{"formula": "TeO2 (amorphous)", "case": "reaction Te-O + H2O → Te-OH + H-O of one molecule with one Te-O bond, in the final state of the reaction at Te in 4-fold O coordination, cleaving a typical 2.13 Å bond to O that linked 2 Te at an angle of 132°", "xc": "r2SCAN+rVV10", "remark": "a learned potential made the glass; other bonds change too", "distance of the departing oxygen atom from the attacked tellurium atom [angstrom]": 3.00, "Te–O distance (attacked atom to the molecule's O) [angstrom]": 2.05, "O(molecule)–H(transferred) distance [angstrom]": 3.49, "distance between the leaving O and the transferred H [angstrom]": 1.03}